Q: What does r²SCAN+U give for Ni4Mo4O17(O2) [P1]?
A: The formation energy relative to the convex hull is 79 meV/atom and the density is 3.76 g/cc.

Q: What does HSE06 + spin-orbit coupling give for holes in the valence band of monoclinic silicon monoarsenide [C2/m]?
A: The (S²σ/τ)_max at T = 300 K is 9.8 ×10¹⁰ W/(m K² s), the (S²σ/τ)_max at T = 600 K is 17 ×10¹⁰ W/(m K² s) and the (S²σ/τ)_max at T = 900 K is 23 ×10¹⁰ W/(m K² s).

Task: estimate the r²SCAN+rVV10 result for CdC2H3PO3·H2O [Pmn21].
Answer: heat of formation -1.00 eV per atom

Task: estimate the r²SCAN+rVV10 result for chalcopyrite cadmium tin diarsenide [I-42d] (calculated at 300 K).
Answer: lattice contribution to the thermal conductivity parallel to a 8.1 W/m·K, lattice thermal conductivity κl in the b direction 8.1 W/m·K and lattice thermal conductivity κl in the c direction 8.0 W/m·K
As measured, it has a thermal conductivity of 4 W/(m K) (298 K) and a thermal conductivity of 4 W/(m K) (chalcopyrite, 300 K).

Task: estimate the r²SCAN and HSE06 result for BaPdIrO6 [P312].
Answer: highest polar longitudinal optical phonon frequency 671 cm⁻¹

Task: estimate the DFT (r2SCAN) result for PrCuAl3 [I4mm].
Answer: rate of change of the top mode's frequency with pressure 6.0 cm-1/GPa, Grüneisen parameter of the highest-frequency mode 1.59, lowest mode Grüneisen parameter γi, excluding modes below 50 cm-1 1.44 and incompressibility 89 GPa

Task: estimate the DFT (r2SCAN) result for 4H-Ag [P63/mmc].
Answer: TCR at 300 K 0.35 % per K, volume resistivity at 77 K 0.38 μΩ cm, 8 nm wire resistivity at 300 K along the best of three axes 9.4 μΩ cm, current-weighted average electron MFP ⟨ℓ⟩ at 300 K 46 nm, transport relaxation time τtr (Drude model, 300 K) 30 fs and κe (Wiedemann–Franz, 300 K) 380 W/m·K

Task: estimate the DFT (r2SCAN) result for Hf3TiO8 [P-1].
Answer: average linear thermal expansion coefficient at 100 K 4.4 ppm/K, average linear thermal expansion coefficient at 200 K 7.4 ppm/K, average linear thermal expansion coefficient at 300 K 8.8 ppm/K, average linear thermal expansion coefficient at 400 K 9.5 ppm/K, average linear thermal expansion coefficient at 500 K 9.9 ppm/K and average linear thermal expansion coefficient at 700 K 10.3 ppm/K